Computed values

At the PET-OMat-S (machine-learned potential) level, AsB$_2$P (P3m1) (under biaxial strain of +1.2% in the (0001) plane) shows a total energy per atom referenced to zero strain of 4.350 meV atom⁻¹ and an average of the two in-plane principal stresses (tension taken as positive) of 4.409 GPa.
According to PET-MAD-S 1.6 (machine-learned potential), cubic perovskite O$_3$SrTa (Pm$\bar{3}$m) (under biaxial strain of +3% in the (110) plane) has a total energy per atom referenced to zero strain of 21.07 meV atom⁻¹ and an average of the two in-plane principal stresses (tension taken as positive) of 8.206 GPa.
At the r2SCAN+rVV10 level, CdHg3Te4 (I-42m) (-2% biaxial strain in the (100) plane) shows a total energy per atom referenced to zero strain of 3.225 meV atom⁻¹ and an average of the two in-plane principal stresses (tension taken as positive) of -0.766 GPa.
According to r2SCAN, GaMgN$_3$Si (Cc) (under biaxial strain of -1% in the (001) plane) has a total energy per atom referenced to zero strain of 3.016 meV atom⁻¹ and an average of the two in-plane principal stresses (tension taken as positive) of -4.382 GPa.
According to r2SCAN+rVV10, HfZrSe10 (Amm2) (-3.6% biaxial strain in the (001) plane, other dimensions held) has a total energy per atom referenced to zero strain of 30.00 meV atom⁻¹ and an average of the two in-plane principal stresses (tension taken as positive) of -5.509 GPa.
According to PET-OMat-S (machine-learned potential), La2NiSb (Pnma) (+1% uniaxial strain along [001]) has a total energy per atom referenced to zero strain of 0.348 meV atom⁻¹ and a uniaxial stress σ (positive in tension) of 0.406 GPa.
At the PBEsol level, LaNiRhSn$_2$ (P4/nmm) (-4.5% biaxial strain in (001), no Poisson relaxation) shows a total energy per atom referenced to zero strain of 74.11 meV atom⁻¹ and an average of the two in-plane principal stresses (tension taken as positive) of -14.28 GPa.
According to r2SCAN+D3(BJ), H$_{11}$Na$_2$O$_8$P (Pmn2$_1$) (uniaxially strained by +1.5% along [100]) has a total energy per atom referenced to zero strain of 0.278 meV atom⁻¹ and a uniaxial stress σ (positive in tension) of 0.648 GPa.
According to r2SCAN, Pb$_7$S$_5$Se$_2$ (C2/m) (under biaxial strain of -1.5% in the (001) plane) has a total energy per atom referenced to zero strain of 3.755 meV atom⁻¹ and an average of the two in-plane principal stresses (tension taken as positive) of -1.483 GPa.
At the HSE12 level, Ga$_2$Mg$_3$Pd$_4$ (P$\bar{3}$m1) (under biaxial strain of +2.4% in the (0001) plane) (remark: doubtful) shows a total energy per atom referenced to zero strain of 11.89 meV atom⁻¹.
According to PET-OMat-S (machine-learned potential), H$_9$Li$_2$MgNi$_3$ (P$\bar{3}$m1) (+3% biaxial strain in (0001), no Poisson relaxation) has a total energy per atom referenced to zero strain of 8.342 meV atom⁻¹ and an average of the two in-plane principal stresses (tension taken as positive) of 5.927 GPa.
According to PET-OMat-S (machine-learned potential), ilmenite-type O$_3$SnZn (R$\bar{3}$) (applied [11$\bar{2}$0]–[0001] shear of +0.75%) has a total energy per atom referenced to zero strain of 0.041 meV atom⁻¹ and a shearing stress of 0.147 GPa.
At the SevenNet-0 (machine-learned potential) level, CuAl6 (I4/mmm) (-0.75% biaxial strain in the (001) plane) shows a total energy per atom referenced to zero strain of 0.611 meV atom⁻¹ and an average of the two in-plane principal stresses (tension taken as positive) of -0.842 GPa.
According to PBEsol, CuGe$_2$MnSr (I$\bar{4}$m2) (+3% strain along the [001] axis, no transverse cell relaxation) has a total energy per atom referenced to zero strain of 5.246 meV atom⁻¹ and a uniaxial stress σ (positive in tension) of 3.152 GPa.
At the LDA level, F$_2$HLi (R$\bar{3}$m) (under biaxial strain of +1.5% in the (11$\bar{2}$0) plane) shows a total energy per atom referenced to zero strain of 1.429 meV atom⁻¹ and an average of the two in-plane principal stresses (tension taken as positive) of 2.512 GPa.
According to CHGNet 0.3.0 (machine-learned potential), Al$_2$Ir (Fm$\bar{3}$m) (+2% strain along the [111] axis, no transverse cell relaxation) has a total energy per atom referenced to zero strain of 2.963 meV atom⁻¹ and a uniaxial stress σ (positive in tension) of 2.763 GPa.
According to rVV10, C$_2$N$_2$Te$_3$ (Pnma) (under biaxial strain of +2.4% in the (100) plane) has a total energy per atom referenced to zero strain of 2.139 meV atom⁻¹ and an average of the two in-plane principal stresses (tension taken as positive) of 0.533 GPa.
According to PBEsol+D3, CF$_3$I (Cmc2$_1$) (under biaxial strain of +0.75% in the (010) plane) has a total energy per atom referenced to zero strain of 0.137 meV atom⁻¹ and an average of the two in-plane principal stresses (tension taken as positive) of 0.149 GPa.
According to PET-OMat-S (machine-learned potential), GaGePt$_6$ (I$\bar{4}$2m) (under biaxial strain of -0.8% in the (001) plane) has a total energy per atom referenced to zero strain of 1.176 meV atom⁻¹ and an average of the two in-plane principal stresses (tension taken as positive) of -1.527 GPa.
At the PET-OMAD-S (machine-learned potential) level, Au$_2$Ga$_2$Pd$_3$ (C2/m) (-3% strain along the [001] axis, no transverse cell relaxation) shows a total energy per atom referenced to zero strain of 8.799 meV atom⁻¹ and a uniaxial stress σ (positive in tension) of -6.330 GPa.
At the PET-MAD-S 1.6 (machine-learned potential) level, Ba4Pt (Pm-3m) (+1.5% biaxial strain in the (001) plane) shows a total energy per atom referenced to zero strain of 2.460 meV atom⁻¹ and an average of the two in-plane principal stresses (tension taken as positive) of 0.515 GPa.
At the rev-vdW-DF2 level, Mo$_3$PtS$_7$Te (Pm) (uniaxially strained by -1.2% along [100]) shows a total energy per atom referenced to zero strain of 1.341 meV atom⁻¹ and a uniaxial stress σ (positive in tension) of -1.746 GPa.
At the PET-OMat-S (machine-learned potential) level, Cu$_5$Ni$_3$ (P4mm) (uniaxially strained by +2% along [110]) shows a total energy per atom referenced to zero strain of 2.238 meV atom⁻¹ and a uniaxial stress σ (positive in tension) of 2.997 GPa.
According to r2SCAN+SOC, tetragonal InTe (I4/mcm) (under biaxial strain of -2.4% in the (100) plane) has a total energy per atom referenced to zero strain of 6.089 meV atom⁻¹ and an average of the two in-plane principal stresses (tension taken as positive) of -1.260 GPa.
At the MACE-MPA-0 (machine-learned potential) level, O$_4$TaTi (I$\bar{4}$m2) (under biaxial strain of -0.8% in the (001) plane) shows a total energy per atom referenced to zero strain of 1.368 meV atom⁻¹ and an average of the two in-plane principal stresses (tension taken as positive) of -2.165 GPa.
According to r2SCAN, Pd$_5$Zn$_3$ (Cmmm) (+3% biaxial strain in (010), no Poisson relaxation) (remark: doubtful) has a total energy per atom referenced to zero strain of 25.93 meV atom⁻¹.
At the SevenNet-l3i5 (machine-learned potential) level, orthorhombic BaO$_3$Ti (applied [001]–[010] shear of +3.6%) shows a total energy per atom referenced to zero strain of 0.886 meV atom⁻¹ and a shearing stress of 0.573 GPa.
According to LDA, GaInMgO$_4$ (R3m) (under biaxial strain of +1.6% in the (0001) plane) has a total energy per atom referenced to zero strain of 4.987 meV atom⁻¹ and an average of the two in-plane principal stresses (tension taken as positive) of 4.411 GPa.
At the r2SCAN level, BaPbHf2O6 (Pmm2) (+2.25% shear strain between [001] and [010]) shows a total energy per atom referenced to zero strain of 1.749 meV atom⁻¹ and a shearing stress of 1.746 GPa.
According to SevenNet-0 (machine-learned potential), Ge$_2$Ni$_2$Yb (I4/mmm) (uniaxially strained by +1.5% along [001]) has a total energy per atom referenced to zero strain of 0.572 meV atom⁻¹ and a uniaxial stress σ (positive in tension) of 0.768 GPa.
At the PBEsol level, MnPt3 (P4/mmm) (+0.8% biaxial strain in the (001) plane) (remark: doubtful) shows a total energy per atom referenced to zero strain of 1.791 meV atom⁻¹.
At the OFR2 level, CsCl-type AlIr (uniaxially strained by +0.75% along [001]) shows a total energy per atom referenced to zero strain of 0.656 meV atom⁻¹ and a uniaxial stress σ (positive in tension) of 1.653 GPa.